First-principles data

crystal  space group  theory  result
AgAlSiTe4  I-4, tetragonal  r2SCAN+rVV10 and r2SCAN  elastic stiffness constant C11 50.7 GPa; elastic stiffness constant C12 22.7 GPa; elastic stiffness constant C13 29.7 GPa; elastic stiffness constant C33 51.9 GPa; elastic stiffness constant C44 27.1 GPa; elastic stiffness constant C66 25.7 GPa
stumpflite (PtSb)  -  r²SCAN  SC gap 0.29 meV; relative variation of the superconducting energy gap Δ 87 %; London penetration length 39 nm; ξ 370 nm; phonon-enhanced Sommerfeld coefficient 3.6 mJ/(K² mol of formula units); Fermi-level density of states g(E_F) summed over spin 0.46 per eV per atom